Formula & Symmetry & System & Method & Surface energy [J/m2] \\
\hline
MnTa4S8 & P63/mmc & (0001) surface & DFT (r2SCAN) & 0.48 \\
Fe7Ir & Im-3m & (100) surface & DFT (r2SCAN) & 2.60 \\